Computed values

Ba₃MgSb₂O₉ (space group P6₃/mmc, hexagonal), oxygen-site nitrogen, site 6h at 0.52 0.04 0.25 / DD-RSH-CAM / charge-state transition level (0/+1) referenced to the VBM 1.93 eV / charge-state transition level (0/+1) under the CBM 4.52 eV / charge-state transition level (-1/0) referenced to the VBM 3.37 eV / charge-state transition level (-1/0) under the CBM 3.08 eV
YNiAl₄Ge₂ (space group R3̄m, rhombohedral), (101̄1) surface plane, terminated by half a plane of Y over Al / r2SCAN / work function Φ 3.59 eV